Simulation summary

[VASP (PBEsol, Makov-Payne)] threefold-coordinated oxygen vacancy adjacent to Si in polar HfO2 at Δμ(O) = −4.5 eV: trap depth of the first electron = 1.32 eV, optical ionisation energy of the first captured electron = 2.65 eV, binding energy = 1.06 eV